[transition-state theory on r²SCAN+rVV10] Si2N2O in the amorphous state, reaction Si-O + HF → Si-F + H-O of one molecule with one Si-O bond, single typical site: bond length 1.64 Å, Si under attack with 1 O and 3 N neighbors, departing O with 2 Si neighbors and a bond angle of 122° (remark: not checked against measurements; a learned potential made the glass; other bonds change too; the highest of 2 saddles; the attacked bond doesn't fully break; a higher saddle may lie on the way; no tunnelling or back reaction): decadic logarithm of the kinetic prefactor in s⁻¹ with the zero-point vibrational term at 900 °C = 12.4
[r²SCAN ΔSCF] amorphous Ga-Zn-O with Ga:Zn = 5:1, Ga atom (with a share of the trapped electrons; neighbours O at 1.91, 1.96 and 1.99 Å; nearest metal Ga at 2.80 Å; 1.75 Å from the defect) at an O vacancy (charge 0; the missing O was bonded to 2 Ga and 2 Zn; nearest metals Ga at 1.5 Å, Ga at 1.7 Å, Zn at 2.5 Å, Zn at 2.6 Å and Ga at 3.3 Å) (remark: not checked against measurements; a learned potential made the glass): Ga 2p core-level shift (CLS) from the mean Ga binding energy in the pristine film = 0.04 eV
[scalar-relativistic PBE0] H–Se pair (neutral atoms, isolated), zero of energy at infinitely separated atoms, lowest electronic state obtained (remark: not checked against measurements): two-body interaction energy at 0.6 Å separation = 47.32 eV, two-body interaction energy at 0.7 Å separation = 27.05 eV, two-body interaction energy at 0.8 Å separation = 14.58 eV, two-body interaction energy at 0.9 Å separation = 6.925 eV, two-body interaction energy at 1 Å separation = 2.265 eV, two-body interaction energy at 1.1 Å separation = -0.510 eV
[r²SCAN-D4//ωB97X-D3(BJ)] the gas-phase dissociative ionization e⁻ + RhCl(CO)3 → RhCl(CO)2 + CO⁺ + 2 e⁻ (remark: not checked against measurements): thermochemical threshold at 0 K = 15.25 eV
[r²SCAN-D4//ωB97X-D3(BJ)] the gas-phase dissociation AlMe(SiMe3) → AlMe + SiMe3 (remark: not checked against measurements): bond dissociation energy D_0 = 1.56 eV
[RPBE//rev-vdW-DF2] ring fragment cyclo[C(C(C)(CH3))CHCHC(CH)CHCH] adsorbed on the Ru(10-11) facet (remark: the same calculation in rev-vdW-DF2 missed its lab check): formation energy with CH4(g) and H2(g) as reference states = 11.10 eV
[r²SCAN+rVV10] polar orthorhombic Hf0.5Zr0.5O2 (space group 29) with a cation-site Ce fraction of 6.25%, no applied stress, Hf15Zr15Ce2O64 quasirandom supercell (one configuration), homogeneous reversal via polar-spacer layer interchange (remark: another path to the same state is lower): volume per cation at the transition state = 36.29 Å3, calculated E_gap (at the transition state) = 2.49 eV
[PBEsol + Boltzmann transport with a constant mean free path] NiBi2 [C2/m], r2SCAN structure, axes b < c < a (remark: the same calculation in r2SCAN missed its lab check; the mean Hall coefficient's sign depends on the scattering that is assumed): direction-averaged ordinary low-field Hall coefficient RH at 295 K (negative for electrons) = -1.63 ×10⁻¹⁰ m³/C